PBE+D3(BJ) gives PbZrO2I2 (P4mm) a harmonic mean of the directional hole effective masses of 0.569 m_e.

PBE gives Sc2InGa3N6 (P31m) (remark: doubtful) a harmonic mean of the directional hole effective masses of 0.873 m_e.

r2SCAN predicts that ZrGeO4 (zirconium germanate) (P21) (remark: doubtful) has a harmonic mean of the directional hole effective masses of 2.570 m_e.

rev-vdW-DF2 gives In3GaAl2N6 (Cm) ((001) biaxial strain, ε_∥ = +2.4%, ε_⊥ = 0) a harmonic mean of the directional hole effective masses of 0.322 m_e.